DFT results

- Fe4SbAs in Imma: N12 (remark: doubtful: it relaxed to a cell whose proportions differ from the given one's by over 8%) D(E) averaged from about 0.4 eV below to about 0.4 eV above EF 1.114 states/eV per atom, spin polarisation in the vicinity of the Fermi level -49.49 %, highest spin magnetic moment among all atomic sites 1.704 Bohr magnetons, ΔE_mix vs. P4/nmm Fe2As and P4/nmm Fe2Sb 71.22 meV/atom